Simulation summary

| crystal | space group | system | method | calculated band gap [eV] | observed |
|---|---|---|---|---|---|
| Hg7InS6Cl5 | P-1 | on the r2SCAN+rVV10 structure | G0W0 from r2SCAN | 2.8 | Hg7InS6Cl5 (triclinic): band gap 2.54 eV |
| HgYCsSe$_3$ | Cmcm | lattice parameters and atomic positions from r2SCAN+rVV10 | r2SCAN0 | 3.2 | optical gap 2.54 eV (orthorhombic, single crystal, (001) face) |